{"formula": "monoclinic Ca9O18Si4", "sg": "P21/c", "xc": "hybrid DFT (HSE06)", "ΔHf [eV/atom]": -3.00}
{"formula": "monoclinic Ag3LiO6Ti2", "sg": "C2/m", "xc": "DFT (r2SCAN)", "cell volume per atom [Å3/atom]": 12.2}
{"formula": "rhombohedral C2HfMo", "sg": "R-3m", "xc": "DFT (r2SCAN)", "cell volume per atom [Å3/atom]": 11.3}
{"formula": "PbGd15O24", "sg": "R-3", "xc": "DFT (r2SCAN)", "K0 [GPa]": 139}
{"formula": "trigonal N9Ra2Zr6", "sg": "P-3", "xc": "DFT (r2SCAN)", "ΔHf [eV/atom]": -1.61}
{"formula": "tetragonal Na2SSe3SiZn", "sg": "P-4m2", "xc": "r2SCAN+rVV10", "magnetic moment per atom [μB/atom]": 0.00}
{"formula": "Li2HgSiC2", "sg": "I-42d", "xc": "DFT (r2SCAN)", "magnetic moment per atom [μB/atom]": 0.00}
{"formula": "Pd8AuZn2", "sg": "C2/m", "case": "(010) surface", "xc": "DFT (r2SCAN)", "E_vac − EF [eV]": 4.93}
{"formula": "triclinic Hf3Li4Mg24O40Zn8", "sg": "P1", "case": "Va_O center", "xc": "the study of a defect in DD-RSH-CAM (with r2SCAN's lattice and size correction)", "distance of the deepest charge transition level from the closer band edge, calculated with DD-RSH-CAM [eV]": 2.74, "EC − ED of the anion vacancy (DD-RSH-CAM) [eV]": 2.56}
{"formula": "BaSnN2", "sg": "P212121", "xc": "r2SCAN+rVV10", "K0 [GPa]": 90}
{"formula": "tetragonal BO4Ta", "sg": "I41/amd", "xc": "DD-RSH-CAM with spin-orbit coupling", "calculated energy by which the lowest direct gap exceeds the band gap with the DD-RSH-CAM functional [eV]": 0.05}
{"formula": "Sr16Ag2Zr3Ti11O46(O2)", "sg": "P1", "xc": "r2SCANh", "cell volume per atom [Å3/atom]": 12.5}
{"formula": "Ti3WC4", "sg": "C2/m", "xc": "DFT (r2SCAN)", "cell volume per atom [Å3/atom]": 10.1}
{"formula": "triclinic GeInNaSe4", "sg": "P1", "xc": "hybrid DFT (HSE06)", "calculated smallest direct band-gap energy Eg,dir [eV]": 1.94, "bandgap calculated with spin–orbit coupling (SOC) [eV]": 1.90}
{"formula": "triclinic F6Li2V", "sg": "P-1", "xc": "r2SCAN+rVV10", "K0 [GPa]": 49}
{"formula": "trigonal GeNi2Zn2", "sg": "P-3m1", "xc": "DFT (r2SCAN)", "ΔHf [eV/atom]": -0.22}